Simulation summary

At the r²SCAN+U level, Ca2MnAlO6 [P21/c] shows an elastic stiffness C44 of 106 GPa, an elastic stiffness C55 of 103 GPa, an elastic stiffness C66 of 97.2 GPa, an elastic stiffness C15 of 2.4 GPa, an elastic stiffness C25 of 2.3 GPa and an elastic stiffness C35 of -3.5 GPa.

At the DFT (r2SCAN) level, Mg2AuGa3 [Pmm2] shows an elastic stiffness C44 of 38.8 GPa, an elastic stiffness C55 of 0.2 GPa and an elastic stiffness C66 of 13.7 GPa.

According to DFT (r2SCAN), CaCuAl [Pbcm] has an elastic stiffness C44 of 56.0 GPa, an elastic stiffness C55 of 15.8 GPa and an elastic stiffness C66 of 28.0 GPa.

At the DFT (r2SCAN) level, Fe3GaB [C2/m] shows an elastic stiffness C11 of 295 GPa, an elastic stiffness C12 of 127 GPa, an elastic stiffness C13 of 104 GPa, an elastic stiffness C22 of 242 GPa, an elastic stiffness C23 of 102 GPa and an elastic stiffness C33 of 277 GPa.

According to r²SCAN+rVV10, SrRuP [P4/nmm] has an elastic stiffness C11 of 149 GPa, an elastic stiffness C12 of 48.0 GPa, an elastic stiffness C13 of 18.9 GPa, an elastic stiffness C33 of 43.5 GPa, an elastic stiffness C44 of 16.2 GPa and an elastic stiffness C66 of 85.6 GPa.

At the DFT (r2SCAN) level, Rh4Ir5Pt [C2/m] shows an elastic stiffness C11 of 616 GPa, an elastic stiffness C12 of 157 GPa, an elastic stiffness C13 of 210 GPa, an elastic stiffness C22 of 612 GPa, an elastic stiffness C23 of 223 GPa and an elastic stiffness C33 of 541 GPa.

At the r²SCAN+U level, Y2Co(SO4)2(TeO3)2 [P-1] shows an elastic stiffness C24 of -13.7 GPa, an elastic stiffness C25 of 8.2 GPa, an elastic stiffness C26 of -7.3 GPa, an elastic stiffness C34 of -1.4 GPa, an elastic stiffness C35 of 8.7 GPa and an elastic stiffness C36 of -10.6 GPa.

According to DFT (r2SCAN), Sr4PtZr3O12 [P-1] has an elastic stiffness C44 of 80.1 GPa, an elastic stiffness C55 of 78.9 GPa, an elastic stiffness C66 of 103 GPa, an elastic stiffness C14 of -2.1 GPa, an elastic stiffness C15 of 2.7 GPa and an elastic stiffness C16 of 1.1 GPa.

According to DFT (r2SCAN), Sr2PdIn3 [Cm] has an elastic stiffness C11 of 63.8 GPa, an elastic stiffness C12 of 31.8 GPa, an elastic stiffness C13 of 31.4 GPa, an elastic stiffness C22 of 90.1 GPa, an elastic stiffness C23 of 35.3 GPa and an elastic stiffness C33 of 69.1 GPa.

According to DFT (r2SCAN), LaAsS3 [P21/m] (remark: elastically unstable) has an elastic stiffness C11 of 130 GPa, an elastic stiffness C12 of 28.1 GPa, an elastic stiffness C13 of 34.9 GPa, an elastic stiffness C22 of 116 GPa, an elastic stiffness C23 of 31.4 GPa and an elastic stiffness C33 of 79.0 GPa.

According to r²SCAN+U, MgMn3TiO8 [Cm] has an elastic stiffness C44 of 42.1 GPa, an elastic stiffness C55 of 71.6 GPa, an elastic stiffness C66 of 52.7 GPa, an elastic stiffness C15 of -19.7 GPa, an elastic stiffness C25 of 16.5 GPa and an elastic stiffness C35 of -16.5 GPa.

At the DFT (r2SCAN) level, WFePd4 [P4/mmm] shows an elastic stiffness C11 of 353 GPa, an elastic stiffness C12 of 106 GPa, an elastic stiffness C13 of 152 GPa, an elastic stiffness C33 of 284 GPa, an elastic stiffness C44 of 97.4 GPa and an elastic stiffness C66 of 40.4 GPa.

At the DFT (r2SCAN) level, Ba4Rh3ZrO12 [R-3m] shows an elastic stiffness C11 of 214 GPa, an elastic stiffness C12 of 84.3 GPa, an elastic stiffness C13 of 83.1 GPa, an elastic stiffness C33 of 237 GPa, an elastic stiffness C44 of 31.2 GPa and an elastic stiffness C14 of 2.3 GPa.

At the DFT (r2SCAN) level, Sr2ScTaS6 [P21/c] shows an elastic stiffness C44 of 46.4 GPa, an elastic stiffness C55 of 34.6 GPa, an elastic stiffness C66 of 44.8 GPa, an elastic stiffness C15 of -0.8 GPa, an elastic stiffness C25 of 0.0 GPa and an elastic stiffness C35 of -2.7 GPa.

According to DFT (r2SCAN), orthorhombic PtSi [Pnma] has an elastic stiffness C11 of 281 GPa, an elastic stiffness C12 of 138 GPa, an elastic stiffness C13 of 127 GPa, an elastic stiffness C22 of 269 GPa, an elastic stiffness C23 of 156 GPa and an elastic stiffness C33 of 309 GPa.

At the r²SCAN+U level, V5W3O20 [P-1] shows an elastic stiffness C24 of 0.4 GPa, an elastic stiffness C25 of -1.1 GPa, an elastic stiffness C26 of 0.3 GPa, an elastic stiffness C34 of 3.6 GPa, an elastic stiffness C35 of -0.4 GPa and an elastic stiffness C36 of 0.6 GPa.

According to r²SCAN+rVV10, C18H8CuF4N2O4 [P-1] has an elastic stiffness C44 of 5.8 GPa, an elastic stiffness C55 of 6.4 GPa, an elastic stiffness C66 of 13.1 GPa, an elastic stiffness C14 of -0.8 GPa, an elastic stiffness C15 of -3.2 GPa and an elastic stiffness C16 of 10.8 GPa.

According to DFT (r2SCAN), NiPt2Sn4 [C2/m] has an elastic stiffness C46 of 28.4 GPa.

According to DFT (r2SCAN), Sc8MgC5 [C2/m] has an elastic stiffness C11 of 180 GPa, an elastic stiffness C12 of 57.7 GPa, an elastic stiffness C13 of 35.2 GPa, an elastic stiffness C22 of 212 GPa, an elastic stiffness C23 of 31.3 GPa and an elastic stiffness C33 of 179 GPa.

According to DFT (r2SCAN), Ba8PdAgAu2 [P2/m] has an elastic stiffness C11 of 21.5 GPa, an elastic stiffness C12 of 9.7 GPa, an elastic stiffness C13 of 13.2 GPa, an elastic stiffness C22 of 26.1 GPa, an elastic stiffness C23 of 14.5 GPa and an elastic stiffness C33 of 26.2 GPa.

According to r²SCAN+U, Ba2CaFeO6 [Fm-3m] has an elastic stiffness C11 of 220 GPa, an elastic stiffness C12 of 67.1 GPa and an elastic stiffness C44 of 53.8 GPa.

According to DFT (r2SCAN), La3Co2Si4 [C2/m] has an elastic stiffness C46 of -2.6 GPa.

At the r²SCAN+rVV10 level, KSmGeSe4 [P21] shows an elastic stiffness C46 of 0.6 GPa.

At the DFT (r2SCAN) level, Ba6Rh2PdAu [R3] shows an elastic stiffness C11 of 37.1 GPa, an elastic stiffness C12 of 21.2 GPa, an elastic stiffness C13 of 20.3 GPa, an elastic stiffness C33 of 32.4 GPa, an elastic stiffness C44 of 10.9 GPa and an elastic stiffness C14 of -0.8 GPa.

At the r²SCAN+U+rVV10 level, Tl3FeCl5 [I422] shows an elastic stiffness C11 of 34.2 GPa, an elastic stiffness C12 of 14.8 GPa, an elastic stiffness C13 of 20.7 GPa, an elastic stiffness C33 of 34.0 GPa, an elastic stiffness C44 of 14.0 GPa and an elastic stiffness C66 of 10.0 GPa.

At the r²SCAN+U level, SrCaMn(PO4)2 [P-1] shows an elastic stiffness C44 of 44.8 GPa, an elastic stiffness C55 of 38.6 GPa, an elastic stiffness C66 of 29.7 GPa, an elastic stiffness C14 of 10.0 GPa, an elastic stiffness C15 of 12.1 GPa and an elastic stiffness C16 of 4.7 GPa.

At the DFT (r2SCAN) level, Y4CoSe3 [P2/c] shows an elastic stiffness C44 of 47.1 GPa, an elastic stiffness C55 of 51.7 GPa, an elastic stiffness C66 of 40.1 GPa, an elastic stiffness C15 of -9.9 GPa, an elastic stiffness C25 of 7.5 GPa and an elastic stiffness C35 of 0.3 GPa.

According to DFT (r2SCAN), BaMgB2O5 [C2] has an elastic stiffness C11 of 143 GPa, an elastic stiffness C12 of 28.9 GPa, an elastic stiffness C13 of 53.2 GPa, an elastic stiffness C22 of 174 GPa, an elastic stiffness C23 of 28.8 GPa and an elastic stiffness C33 of 57.3 GPa.

At the DFT (r2SCAN) level, CaPtGe2 [Cmcm] shows an elastic stiffness C11 of 158 GPa, an elastic stiffness C12 of 69.4 GPa, an elastic stiffness C13 of 41.7 GPa, an elastic stiffness C22 of 156 GPa, an elastic stiffness C23 of 65.7 GPa and an elastic stiffness C33 of 224 GPa.

At the DFT (r2SCAN) level, TiCu4Au [F-43m] shows an elastic stiffness C11 of 257 GPa, an elastic stiffness C12 of 125 GPa and an elastic stiffness C44 of 80.4 GPa.

According to r²SCAN+U, BaMn3(P2O7)2 [P21/c] has an elastic stiffness C46 of -0.6 GPa.

According to DFT (r2SCAN), Sr2BiO4 [Pbam] has an elastic stiffness C11 of 181 GPa, an elastic stiffness C12 of 68.9 GPa, an elastic stiffness C13 of 59.1 GPa, an elastic stiffness C22 of 128 GPa, an elastic stiffness C23 of 74.5 GPa and an elastic stiffness C33 of 191 GPa.